DFT results

Crystal	Space group	Method	Result
orthorhombic Al2Pd3La2	Cmcm	DFT-r2SCAN	⟨V_Bader⟩(La) 22.1 Å³; ⟨V_Bader⟩(Pd) 27.9 Å³; ⟨V_Bader⟩(Al) 10.9 Å³
cubic Al6Sr4PoO12	I-43m	DFT-r2SCAN	Al–O nearest-neighbor distance 1.74 Å; Sr–O nearest-neighbor distance 2.53 Å; Sr–Po nearest-neighbor distance 3.50 Å
orthorhombic ordered NiTe0.5Se0.5	Amm2	DFT-r2SCAN	electric field gradient Vzz at Te -10.1 ×10²¹ V/m²; asymmetry parameter of the electric field gradient at Te 0.64; electric field gradient Vzz at Se -8.16 ×10²¹ V/m²; asymmetry parameter of the electric field gradient at Se 0.30
monoclinic CeLiCsCl5	C2/c	DFT-HSE06	calculated direct gap Eg^dir 4.82 eV
hexagonal Sc4ZnN2S	P-6m2	DFT-r2SCAN	imaginary dielectric function ε2 (interband only) at 3 eV 7.4; imaginary dielectric function ε2 (interband only) at 5 eV 7.3
Fe3Au2	I4/mmm	r²SCAN+SOC	magnetization due to electron spin 1.45 T
orthorhombic ZnSr2SbAs	Cmc21	DFT-HSE06	calculated direct gap Eg^dir 1.37 eV; calculated E_gap with SO coupling 0.64 eV; calculated smallest same-k valence-to-conduction gap with SOC 1.31 eV
monoclinic Tm11Ce4S22	C2/m	DFT-r2SCAN	net magnetic moment excluding Tm 4f moments 0.00 μB per formula unit